alpha-germanium monotelluride, Br_Te, 1-in-16 doping, with +1.6% equibiaxial strain parallel to (0001) by PBEsol -> a 4.230 Å, unit-cell parameter c 10.18 Å, doped-site bond distance d_avg, averaged over the 6 nearest neighbours 3.056 Å, per-atom volume change ΔV/V0 -1.556 %
orthorhombic NbTiO4 (space group Cmmm) by PBEsol -> cell volume per atom 11.0 Å³ per atom
InAl4P3As2 (space group Cm), neutral Al interstitial, 30-atom cell by revPBE -> theoretical largest eigenvalue gap in the neighborhood of the Fermi level 0.483 eV, theoretical energy separation between the highest filled and lowest empty states 0.000 eV
hexagonal Hg2Na (10-10) (space group P6/mmm), 9.0 Å thick film by PW91 (remark: doubtful: it includes the strain energy of another functional's geometry) -> surface energy 0.36 J m⁻²
tetragonal Mo2Ti2CN (100) (space group I-4m2), 6.4 Å thick film by r2SCAN -> surface energy 2.05 J m⁻²
Ge2Si3 (space group P-1), neutral Cu interstitial, 30-atom cell, Ge-rich by LAK (remark: doubtful: it includes the strain energy of another functional's geometry) -> formation energy 2.26 eV
tetragonal PdPtSi (space group I-4m2), Au_Pt, sublattice concentration 1/8 by PBEsol -> density of electronic states g(E) within roughly 0.4 eV on either side of the Fermi level 0.430 states/eV per atom
monoclinic ordered Mg0.5Cd0.25Zn0.25O (space group Cm) by PBE -> shortest interatomic distance 1.975 Å
tetragonal WZrTe8 (110) (space group P422), 9.1 Å thick film by PBE -> WF 3.98 eV
trigonal Zn2MgO3 (space group P3m1), neutral Va_O (site 5 of 6), 36-atom cell, μi = μi(pure element) by r2SCAN -> formation energy 5.78 eV
monoclinic Be3MgO4 (010) (space group Cm), 4.3 Å thick film by MACE-MPA-0 (machine-learned potential) -> surface energy 1.07 J m⁻²
bcc iron (space group Im-3m), Li_Fe, dopant: Li, 12.5% by MS2 -> net μ_spin per cell 15.28 Bohr magnetons, maximum local spin moment 2.381 Bohr magnetons